First-principles data

| crystal | method | remark | result | measured |
|---|---|---|---|---|
| Sr₂Si (100)/4H SiC (10-10) interface | r²SCAN+rVV10 with HSE06 band edges | - | valence band step from SiC to Sr₂Si 1.24 eV; conduction band step from SiC to Sr₂Si -1.11 eV | - |
| Ca₃V₂O₈ (100)/trigonal SiO₂ (10-10) interface | r²SCAN+rVV10 with HSE06 band edges | - | valence band step from SiO₂ to Ca₃V₂O₈ 1.19 eV; conduction band step from SiO₂ to Ca₃V₂O₈ -1.68 eV | - |
| CuInSe₂ (103)/AgInS₂ (103) interface, lattice match 3 | HSE | not checked against measurements | valence band step from AgInS₂ to CuInSe₂ 0.62 eV; conduction band step from AgInS₂ to CuInSe₂ -0.10 eV | - |
| P2/c GdTaO4(11-1) on I4/mmm Sr4As2O(001) | r²SCAN+rVV10 with HSE06 band edges | 4f levels left out | valence band step from Sr₄As₂O to GdTaO₄ -3.90 eV; conduction band step from Sr₄As₂O to GdTaO₄ -0.05 eV | - |
| ZnGeAs₂ (101)/ZnGeP₂ (101) interface, lattice match 2 | HSE | not checked against measurements | valence band step from ZnGeP₂ to ZnGeAs₂ 0.50 eV; conduction band step from ZnGeP₂ to ZnGeAs₂ -0.32 eV | - |
| F-43m InAs(110) on Fm-3m ZrO2(110) | r²SCAN+rVV10 with HSE06 band edges | - | valence band step from ZrO₂ to InAs 2.86 eV; conduction band step from ZrO₂ to InAs -1.84 eV | - |
| Bi₂O₂S (021)/RbYS₂ (0001) interface | r²SCAN+rVV10 with HSE06 band edges | - | valence band step from RbYS₂ to Bi₂O₂S -0.80 eV | - |
| BaO (100)/BiI₃ (0001) interface | r²SCAN+rVV10 with HSE06 band edges | - | valence band step from BiI₃ to BaO 1.75 eV | - |
| Ba₂ZnO₃ (001)/VFeSb (100) interface | r²SCAN+rVV10 with HSE06 band edges | - | valence band step from VFeSb to Ba₂ZnO₃ -2.46 eV; conduction band step from VFeSb to Ba₂ZnO₃ 0.56 eV | - |
| CdGeAs₂ (110)/InGaAs₂ (112) [zincblende (110)] interface, lattice match 2 | HSE | not checked against measurements | valence band step from InGaAs₂ to CdGeAs₂ -0.02 eV; conduction band step from InGaAs₂ to CdGeAs₂ -0.15 eV | - |
| Ba₂TiO₄ (10-1)/cubic GaN (110) interface | r²SCAN+rVV10 with HSE06 band edges | - | valence band step from GaN to Ba₂TiO₄ -1.90 eV; conduction band step from GaN to Ba₂TiO₄ 0.86 eV | - |
| HfSiO₄ (100)/hexagonal CdS (10-10) interface | r²SCAN+rVV10 with HSE06 band edges | - | valence band step from CdS to HfSiO₄ -2.94 eV; conduction band step from CdS to HfSiO₄ 2.16 eV | - |
| Sr₃V₂O₈ (0001)/Sr₃SiO₅ (110) interface | r²SCAN+rVV10 with HSE06 band edges | - | valence band step from Sr₃SiO₅ to Sr₃V₂O₈ -1.58 eV; conduction band step from Sr₃SiO₅ to Sr₃V₂O₈ -1.96 eV | - |
| Ge (100)/orthorhombic BaTiO₃ (100) interface | r²SCAN+rVV10 with HSE06 band edges | - | valence band step from BaTiO₃ to Ge 3.21 eV; conduction band step from BaTiO₃ to Ge 0.37 eV | the interface of Ge with BaTiO3: conduction band offset = 0.1 eV (in size, approximate; epitaxial a-axis film on Ge with half-monolayer Sr template) |
| I-42d AgGaS2(110) on I-42d AgAlS2(110), fit 3 | HSE | this method missed its lab check | valence band step from AgAlS₂ to AgGaS₂ 0.28 eV; conduction band step from AgAlS₂ to AgGaS₂ -0.63 eV | - |
| F-43m GaAs(110) on P63mc InN(11-20) | r²SCAN+rVV10 with HSE06 band edges | - | valence band step from InN to GaAs 0.73 eV; conduction band step from InN to GaAs 1.35 eV | the interface of InN with GaAs: valence band offset = 0.94 eV (in size, (111) face, InN on GaAs(111), type II, photoemission), conduction band offset = 1.66 eV (in size, (111) face, InN on GaAs(111), type II, photoemission) |
| P-4m2 InGaAs2(001) [zincblende (100)] on F-43m InP(100), fit 2 | r²SCAN+rVV10 with HSE06 band edges | not checked against measurements | valence band step from InP to InGaAs₂ 0.50 eV; conduction band step from InP to InGaAs₂ -0.32 eV | - |
| ZnGeP₂ (100)/GaP (100) interface, lattice match 2 | r²SCAN+rVV10 | not checked against measurements | valence band step from GaP to ZnGeP₂ 0.12 eV; conduction band step from GaP to ZnGeP₂ -0.26 eV | - |
| AgInS₂ (110)/AlAs (110) interface | r²SCAN+rVV10 | not checked against measurements | valence band step from AlAs to AgInS₂ -0.38 eV; conduction band step from AlAs to AgInS₂ -1.27 eV | - |
| Ge (111)/Li₂ZrF₆ (10-10) interface | r²SCAN+rVV10 with HSE06 band edges | - | valence band step from Li₂ZrF₆ to Ge 5.93 eV; conduction band step from Li₂ZrF₆ to Ge -2.39 eV | - |
| AgInTe₂ (001)/AgI (100) interface, lattice match 2 | r²SCAN+rVV10 | not checked against measurements | valence band step from AgI to AgInTe₂ 0.23 eV; conduction band step from AgI to AgInTe₂ -0.93 eV | - |
| WSe₂ (0001)/MoSe₂ (0001) interface | r²SCAN+rVV10 with HSE06 band edges | - | valence band step from MoSe₂ to WSe₂ 0.17 eV; conduction band step from MoSe₂ to WSe₂ 0.18 eV | the interface of WSe2 with MoSe2: valence band offset = 0.3 eV (WSe2's edge is the higher, approximate value, stacked monolayer heterobilayer) |
| AgGaTe₂ (103)/CuInTe₂ (103) interface, lattice match 2 | HSE | not checked against measurements | valence band step from CuInTe₂ to AgGaTe₂ -0.20 eV; conduction band step from CuInTe₂ to AgGaTe₂ 0.04 eV | - |
| ZnSiAs₂ (100)/CaZrO₃ (010) interface | r²SCAN+rVV10 with HSE06 band edges | - | valence band step from CaZrO₃ to ZnSiAs₂ 3.26 eV; conduction band step from CaZrO₃ to ZnSiAs₂ -0.68 eV | - |
| cubic CuI (100)/AlInAs₂ (001) [zincblende (100)] interface, lattice match 4 | r²SCAN+rVV10 | not checked against measurements | valence band step from AlInAs₂ to CuI 0.98 eV; conduction band step from AlInAs₂ to CuI 1.38 eV | - |
| InGaAs₂ (100) [zincblende (110)]/GaAs (110) interface | r²SCAN+rVV10 | not checked against measurements | valence band step from GaAs to InGaAs₂ 0.14 eV; conduction band step from GaAs to InGaAs₂ -0.55 eV | - |
| InSb (111)A/cubic ZrO₂ (111) interface | r²SCAN+rVV10 with HSE06 band edges | - | valence band step from ZrO₂ to InSb 4.17 eV; conduction band step from ZrO₂ to InSb -0.73 eV | - |
| CdSnP₂ (100)/ZnSe (100) interface, lattice match 2 | r²SCAN+rVV10 with dielectric-dependent hybrid r²SCAN band edges | not checked against measurements | valence band step from ZnSe to CdSnP₂ 0.35 eV; conduction band step from ZnSe to CdSnP₂ -1.11 eV | - |
| Rb₂PtS₂ (011)/CaGa₄O₇ (110) interface | r²SCAN+rVV10 with HSE06 band edges | - | valence band step from CaGa₄O₇ to Rb₂PtS₂ 3.43 eV; conduction band step from CaGa₄O₇ to Rb₂PtS₂ 1.35 eV | - |
| AlInAs₂ (112) [zincblende (110)]/InGaAs₂ (100) [zincblende (110)] interface, lattice match 4 | r²SCAN+rVV10 | not checked against measurements | valence band step from InGaAs₂ to AlInAs₂ -0.26 eV; conduction band step from InGaAs₂ to AlInAs₂ 0.63 eV | - |
| AlP (110)/CuAlS₂ (110) interface, lattice match 2 | r²SCAN+rVV10 with dielectric-dependent hybrid r²SCAN band edges | not checked against measurements | valence band step from CuAlS₂ to AlP 0.25 eV; conduction band step from CuAlS₂ to AlP -0.63 eV | - |
| CdZnTe₂ (100) [zincblende (110)]/Sc₂S₃ (001) interface | r²SCAN+rVV10 with HSE06 band edges | - | valence band step from Sc₂S₃ to CdZnTe₂ 0.84 eV; conduction band step from Sc₂S₃ to CdZnTe₂ 0.44 eV | - |